Simulation summary

DFT-PBEsol gives FePtNi2N (space group #123) (remark: not the ground state) a transverse elastic wave velocity in the polycrystal of 2.683 km/s and a Debye temperature Θ_D from the average sound velocity of 407.1 K. MACE-MPA-0 (machine-learned potential) gives Cu2HgSnS2TeSe (space group #8) a transverse elastic wave velocity in the polycrystal of 1.647 km/s and a Debye temperature Θ_D from the average sound velocity of 188.5 K. DFT-HSE06 predicts that CaCoSn (space group #129) has a transverse elastic wave velocity in the polycrystal of 2.443 km/s and a Debye temperature Θ_D from the average sound velocity of 279.8 K. DFT-PBEsol predicts that V2MnFeRu4 (space group I4/mmm) has a transverse elastic wave velocity in the polycrystal of 3.235 km/s and a Debye temperature Θ_D from the average sound velocity of 460.4 K. DFT-PBEsol predicts that BaSr2SnO (space group #123) has a transverse elastic wave velocity in the polycrystal of 2.520 km/s and a Debye temperature Θ_D from the average sound velocity of 272.2 K. DFT (LDA) predicts that ordered Sn0.5Si0.5SSe (space group #5) has a transverse elastic wave velocity in the polycrystal of 1.797 km/s and a Debye temperature Θ_D from the average sound velocity of 204.0 K. PET-OMat-S (machine-learned potential) gives Ca3SnPb2Te6 (space group #12) a transverse elastic wave velocity in the polycrystal of 1.930 km/s and a Debye temperature Θ_D from the average sound velocity of 197.9 K. DFT-HSE06 gives SrAg2SiS3Se (space group #1) a transverse elastic wave velocity in the polycrystal of 1.847 km/s and a Debye temperature Θ_D from the average sound velocity of 217.4 K. PET-MAD-S 1.6 (machine-learned potential) gives ZrScInAl (space group #139) a transverse elastic wave velocity in the polycrystal of 2.864 km/s and a Debye temperature Θ_D from the average sound velocity of 345.9 K. PET-OMAD-S (machine-learned potential) gives Sc5GaN6 (space group #8) a transverse elastic wave velocity in the polycrystal of 3.515 km/s and a Debye temperature Θ_D from the average sound velocity of 492.0 K. PET-MAD-S 1.6 (machine-learned potential) gives Sr2CaIn3Bi6 (space group #12) a transverse elastic wave velocity in the polycrystal of 1.209 km/s and a Debye temperature Θ_D from the average sound velocity of 129.2 K. PET-MAD-S 1.6 (machine-learned potential) gives HfCu3Se3S (space group #160) a transverse elastic wave velocity in the polycrystal of 1.715 km/s and a Debye temperature Θ_D from the average sound velocity of 201.2 K. PET-OMat-S (machine-learned potential) predicts that ScPdCu2Ni2 (space group #44) has a transverse elastic wave velocity in the polycrystal of 2.807 km/s and a Debye temperature Θ_D from the average sound velocity of 394.3 K. DFT-PBEsol predicts that MgZn2SSe2 (space group #8) has a transverse elastic wave velocity in the polycrystal of 2.368 km/s and a Debye temperature Θ_D from the average sound velocity of 280.3 K. PET-MAD-S 1.6 (machine-learned potential) gives BaSr2Pb3SeS5 (space group Cm) a transverse elastic wave velocity in the polycrystal of 2.261 km/s and a Debye temperature Θ_D from the average sound velocity of 244.2 K. PET-OMat-S (machine-learned potential) gives W2CrMo3 (space group #38) a transverse elastic wave velocity in the polycrystal of 3.037 km/s and a Debye temperature Θ_D from the average sound velocity of 407.2 K. PET-OMat-S (machine-learned potential) gives Nb2V4N3 (space group #5) a transverse elastic wave velocity in the polycrystal of 3.930 km/s and a Debye temperature Θ_D from the average sound velocity of 576.2 K. GAM gives VWRhPt (space group #47) a transverse elastic wave velocity in the polycrystal of 3.214 km/s and a Debye temperature Θ_D from the average sound velocity of 434.9 K. DFT-PBEsol predicts that FeCo2Al4 (space group I4/mmm) has a transverse elastic wave velocity in the polycrystal of 4.434 km/s and a Debye temperature Θ_D from the average sound velocity of 626.9 K. MACE-MPA-0+D3(BJ) (machine-learned potential) predicts that ordered RhAsSe0.75S0.25 (space group #8) has a transverse elastic wave velocity in the polycrystal of 3.134 km/s and a Debye temperature Θ_D from the average sound velocity of 399.0 K. DFT-PBEsol predicts that PdPt5Ge3 (space group Amm2) has a transverse elastic wave velocity in the polycrystal of 1.612 km/s and a Debye temperature Θ_D from the average sound velocity of 219.7 K. DFT-PBEsol predicts that CdAl2Te2Se2 (space group #5) has a transverse elastic wave velocity in the polycrystal of 1.954 km/s and a Debye temperature Θ_D from the average sound velocity of 211.9 K. PET-OMAD-S (machine-learned potential) gives ordered Mg0.25Cd0.75Se (space group #215) a transverse elastic wave velocity in the polycrystal of 1.659 km/s and a Debye temperature Θ_D from the average sound velocity of 184.2 K. DFT-PBEsol predicts that PdCo8 (space group #139) has a transverse elastic wave velocity in the polycrystal of 3.369 km/s and a Debye temperature Θ_D from the average sound velocity of 504.1 K.